According to DFT-PBEsol, epsilon-dititanium nitride has a shear modulus of 128 GPa and an elastic modulus of 321 GPa.

According to r2SCAN+rVV10, Y5Co2B6 (R-3m) has a V/N of 15.0 Å³ per atom.

At the DFT-HSE06 level, LiBaN (P42/mmc) shows a calculated Eg (direct) of 0.52 eV and a calculated band-gap energy (incl. SOC) of 0.30 eV.

According to DFT-r2SCAN, CsGaS2-mC16 (C2/c) has a calculated Eg (direct) of 3.77 eV.